EAM (force field) gives cubic MoAl (space group Fd3̄m, #227) a volume of 17.1 Å³ per atom.
MACE-MPA-0 (machine-learned potential) predicts that trigonal Y₄Ag₄TeSe₇ (space group P3m1, #156) has a volume of 25.1 Å³ per atom.
r2SCAN gives orthorhombic Ta₅NbCd₄ (space group Cmmm, #65) a volume of 19.2 Å³ per atom.
MACE-MPA-0 (machine-learned potential) predicts that tetragonal CrRh₈ (space group I4/mmm, #139) has a volume of 14.0 Å³ per atom.
r²SCAN+rVV10 gives tetragonal Co₂PdAl₃ (space group P4/mmm, #123) a volume of 12.2 Å³ per atom.
PBEsol predicts that cubic Sr₂SnTiO₆ (space group Fm3̄m, #225) has a volume of 12.6 Å³ per atom.
rVV10 gives SbAt3 (space group R-3) a volume of 44.2 Å³ per atom.
EAM (force field) predicts that rhombohedral TaW₆ (space group R3̄, #148) has a volume of 16.1 Å³ per atom.
HSE06 gives Li4PtO4 (space group I4/m) (remark: doubtful: it relaxed to a cell whose proportions differ from the given one's by over 8%) a volume of 10.2 Å³ per atom.
PBEsol predicts that orthorhombic PdPtSi₂ (space group Pmn2₁, #31) has a volume of 14.7 Å³ per atom.
PBEsol predicts that monoclinic MoCrAsP₃ (space group Cm, #8) has a volume of 14.0 Å³ per atom.
PBEsol gives tetragonal NiAu₃ (space group P4/mmm, #123) a volume of 15.3 Å³ per atom.